Computed values

r²SCAN with a full core hole gives an O atom (neighbours Ga at 1.88 Å (which has 4 O), Ga at 1.92 Å (3 O), Zn at 1.98 Å (4 O), Zn at 2.19 Å (4 O); 2.12 Å from the defect) at an O vacancy (charge 0; the missing O was bonded to 1 In, 1 Ga and 1 Zn; nearest metals Ga at 1.5 Å, Zn at 1.8 Å, In at 1.8 Å, In at 3.4 Å and Zn at 3.4 Å) in amorphous InGaZnO₄ cooled from the melt at 3 K/ps (remark: such values missed their lab check; a learned potential made the glass) an O K-edge onset energy relative to that of the same atom in the defect-free cell of -0.58 eV and an O K-edge absorption centroid shift relative to the same atom without the defect of -0.38 eV.